OH-terminated α-cristobalite SiO$_{2}$(101) with 4.9 OH nm⁻² as single silanols, reaction O-AlEt(OH)* + H2O → O-Al(OH)2* + C2H6 (co-reactant's ligand exchange; following O-H* + AlEt3 → O-AlEt2* + C2H6 and then O-AlEt2* + H2O → O-AlEt(OH)* + C2H6; the grafted Al is bonded to one O and one OH of the surface), 1.63 nm² supercell by transition-state theory on HSE06-D3(BJ)//r²SCAN+rVV10 with a CCSD(T) cluster correction (remark: r2SCAN+rVV10 missed its lab check on barriers) -> log10 surface reaction rate constant (s⁻¹, from the adsorbed state, 400 °C) 1.9